Computed values

Compound & Symmetry & Case & Method & Result \\
\hline
α-quartz GeO2 & P3121 & Al on Ge's site next to N on O's site, charge +1, C1 symmetry & r²SCAN & d(N–O) at the defect 1.336 Å; total spin moment m_spin 1 Bohr magnetons \\
α-alumina & - & N replacing O next to Mg replacing Al (N_{O}–Mg_{Al}), charge +1, C1 symmetry & PBEsol at r2SCAN's lattice & d(N–O) at the defect 1.439 Å; ⟨d(Mg–O)⟩ over 2 O neighbors of the defect Mg 1.886 Å \\